Within r²SCAN, ST12 germanium (remark: doubtful: it includes the strain energy of another functional's geometry) is found to have an energy relative to the lonsdaleite structure of 149.5 meV/atom.